Crystal  Space group  System  Theory  Average distance d_avg from Ni to the 12 nearest atoms [Å]  Average distance d_avg from Pt to the 12 nearest atoms [Å]
Co2Ni3Pt3Al4  Pc  2 + 2 superlattice  GGA-PBEsol  2.608  2.648